{"formula": "monoclinic GeHfSiO6", "sg": "P2, No. 3", "xc": "GGA-PBE", "remark": "doubtful: it includes the strain energy of another functional's geometry", "energy of mixing from GeSi2O6 and GeHf2O6 in the C222 structure [meV/atom]": -2.731}